{"formula": "β-Nb2C", "sg": "P-31m", "case": "+3.38% shear strain between [11-20] and [1-100]", "xc": "r2SCAN", "nearest-neighbor distance averaged over all atoms [Å]": 2.172, "shortest center-to-vertex distance in the Nb coordination polyhedron [Å]": 2.164, "distance from Nb to its farthest first-shell neighbor [Å]": 2.234}
{"formula": "MoWCd2N4", "sg": "P-6m2, No. 187", "case": "in the Zn2WMoN4 lattice", "xc": "r2SCAN", "nearest-neighbor distance averaged over all atoms [Å]": 2.111, "average Cd-site bond length (6 nearest neighbors) [Å]": 2.240}
{"formula": "Sr2SiGeH12", "sg": "R-3m, No. 166", "case": "biaxially strained by +2.4% in the (0001) plane, cell otherwise fixed", "xc": "HSE06", "nearest-neighbor distance averaged over all atoms [Å]": 1.748, "shortest center-to-vertex distance in the Si coordination polyhedron [Å]": 1.599, "distance from Si to its farthest first-shell neighbor [Å]": 1.599}
{"formula": "CuPtOCl2", "sg": "C2/c", "case": "on the lattice of PdPtOCl2", "xc": "r2SCAN", "nearest-neighbor distance averaged over all atoms [Å]": 2.119, "average Cu-site bond length (2 nearest neighbors) [Å]": 2.026}
{"formula": "3R graphite (C)", "case": "uniaxial strain ∥ [11-20]: +1.5%, transverse dimensions constant", "xc": "r²SCAN+rVV10", "nearest-neighbor distance averaged over all atoms [Å]": 1.421, "shortest center-to-vertex distance in the C coordination polyhedron [Å]": 1.421, "distance from C to its farthest first-shell neighbor [Å]": 1.433}
{"formula": "RbClF6", "sg": "R-3m, No. 166", "case": "in the KClF6 lattice", "xc": "HSE06", "nearest-neighbor distance averaged over all atoms [Å]": 1.932, "average Rb-site bond length (12 nearest neighbors) [Å]": 3.080}
{"formula": "Sn2HfSe6", "case": "2D sheet", "xc": "r2SCAN", "nearest-neighbor distance averaged over all atoms [Å]": 2.694, "geometric thickness (center to center of the outermost atoms) [Å]": 3.152, "lattice parameter a [Å]": 3.808, "b [Å]": 19.94, "average Se-site bond length (3 nearest neighbors) [Å]": 2.707}
{"formula": "YScTi2V2Ir4", "sg": "C222", "case": "-4.5% biaxial strain in the (001) plane, other dimensions held", "xc": "r2SCAN", "nearest-neighbor distance averaged over all atoms [Å]": 2.533, "shortest center-to-vertex distance in the V coordination polyhedron [Å]": 2.394, "distance from V to its farthest first-shell neighbor [Å]": 2.406}
{"formula": "Y2Ba2O5", "sg": "C2/m, No. 12", "case": "in the Ba2Sc2O5 lattice", "xc": "r2SCAN", "nearest-neighbor distance averaged over all atoms [Å]": 2.200, "average Y-site bond length (5 nearest neighbors) [Å]": 2.153}
{"formula": "Cr2O", "sg": "Pbcn", "case": "on the lattice of Cr2N", "xc": "PBEsol", "nearest-neighbor distance averaged over all atoms [Å]": 1.863, "average O-site bond length (6 nearest neighbors) [Å]": 1.926}
{"formula": "Na2SiS3", "sg": "Cmc21, No. 36", "case": "in the Ag2SiS3 lattice", "xc": "HSE06", "nearest-neighbor distance averaged over all atoms [Å]": 2.233, "average Na-site bond length (4 nearest neighbors) [Å]": 2.608}
{"formula": "Hg2PbBi5", "sg": "Cm", "case": "+2.4% biaxial strain in the (010) plane, other dimensions held", "xc": "PBEsol", "nearest-neighbor distance averaged over all atoms [Å]": 3.144, "shortest center-to-vertex distance in the Hg coordination polyhedron [Å]": 3.062, "distance from Hg to its farthest first-shell neighbor [Å]": 4.015}